Relaxed structures from a DFT study of the gas-phase silylation RhCl3 + SiH2Cl2 → Rh(SiHCl2)Cl2 + HCl

They can include metastable forms and fragments. Learned potentials proposed many of the starting structures.

A free molecule (4 Cl, 1 H, 1 Rh and 1 Si atoms, singlet), relaxed in ωB97X-D3(BJ):
7
pbc="F F F"
Rh 1.32 -0.779 -0.198
Cl 2.078 1.178 -0.797
Cl 1.41 -0.637 1.979
Cl -1.237 0.326 -2.091
Si -0.733 0.069 -0.129
H -0.966 1.303 0.629
Cl -1.873 -1.459 0.608

A free molecule (4 Cl, 1 H, 1 Rh and 1 Si atoms, triplet), relaxed in ωB97X-D3(BJ):
7
pbc="F F F"
Rh -1.402 0.048 -0.615
Cl -2.512 0.2 1.283
Cl -0.465 -0.128 -2.61
Cl 0.965 1.682 1.242
Si 0.758 -0.026 0.165
H 1.847 -0.104 -0.814
Cl 0.809 -1.674 1.349

The products' complex (5 Cl, 2 H, 1 Rh and 1 Si atoms, singlet), relaxed in ωB97X-D3(BJ):
9
pbc="F F F"
Rh 0.132 -0.189 -1.201
Cl 2.092 -1.223 -1.335
Cl -1.016 -1.935 -0.435
Cl -2.003 0.971 -1.248
Cl -0.805 0.787 2.083
Si 0.762 0.291 0.87
H -2.544 -0.09 -0.725
H 1.621 -0.633 1.614
Cl 1.759 2.021 0.378
